Simulation summary

We ran r2SCAN on Pb2Sn4TeSSe4 (Cmmm) (remark: doubtful: the cell and its end members may not have kept one structure) and found that its energy of mixing ΔE_mix (reference states: PbSn2SSe2 and PbSn2TeSe2, both in space group I4/mmm) is 12.40 meV per atom.